When InGa2Sb2As [Cmc21] is calculated with the study of doping limits (r²SCAN+rVV10, against HSE06's band edges), the p-type Fermi-level pinning energy above the valence-band maximum is -0.91 eV and the n-type doping limit below the conduction band minimum is -0.33 eV.

We ran the study of doping limits (r²SCAN, against HSE06's band edges) on KCuSe [P63/mmc] and found that its p-type Fermi-level pinning energy above the valence-band maximum is -1.26 eV and its n-type doping limit below the conduction band minimum is 0.88 eV.

We ran the study of doping limits (r²SCAN+rVV10, against HSE06's band edges) on Li2ZnGeSe4 [I-4] and found that its p-type Fermi-level pinning energy above the valence-band maximum is 0.60 eV, its n-type doping limit below the conduction band minimum is 0.99 eV and its lesser of the p-type doping limit above E_V and the n-type doping limit below E_C is 0.60 eV.

We ran the study of doping limits (r²SCAN, against HSE06's band edges) on ordered Ge0.5Si0.5 [P-3m1] and found that its p-type Fermi-level pinning energy above the valence-band maximum is -1.69 eV and its n-type doping limit below the conduction band minimum is -0.63 eV.

When In3AlO6 [R-3] is calculated with the study of doping limits (r²SCAN, against HSE06's band edges), the p-type Fermi-level pinning energy above the valence-band maximum is 0.95 eV and the n-type doping limit below the conduction band minimum is -1.39 eV.

We ran the study of doping limits (r²SCAN, against HSE06's band edges) on HgInPSe [Pmn21] and found that its p-type Fermi-level pinning energy above the valence-band maximum is 0.91 eV and its n-type doping limit below the conduction band minimum is -0.42 eV.

We ran the study of doping limits (r²SCAN+rVV10, against HSE06's band edges) on YBiOS2 [P4/nmm] and found that its p-type Fermi-level pinning energy above the valence-band maximum is 0.00 eV and its n-type doping limit below the conduction band minimum is -0.26 eV.

We ran the study of doping limits (r²SCAN+rVV10, against HSE06's band edges) on Sr7PbS8 [Fm-3m] and found that its p-type Fermi-level pinning energy above the valence-band maximum is -0.39 eV and its n-type doping limit below the conduction band minimum is 0.81 eV.

We ran the study of doping limits (r²SCAN+rVV10, against HSE06's band edges) on Pb4Pt3Sn5O24 [P2] and found that its p-type Fermi-level pinning energy above the valence-band maximum is -0.31 eV.

We ran the study of doping limits (r²SCAN+rVV10, against HSE06's band edges) on In3W4Se11 [P321] and found that its p-type Fermi-level pinning energy above the valence-band maximum is -1.25 eV.

We ran the study of doping limits (r²SCAN, against HSE06's band edges) on Cd4B6O13 [I-43m] and found that its p-type Fermi-level pinning energy above the valence-band maximum is 1.37 eV and its n-type doping limit below the conduction band minimum is -0.31 eV.

We ran the study of doping limits (r²SCAN+rVV10, against HSE06's band edges) on Ga3Sb2As [Cmc21] and found that its p-type Fermi-level pinning energy above the valence-band maximum is -0.96 eV and its n-type doping limit below the conduction band minimum is -0.13 eV.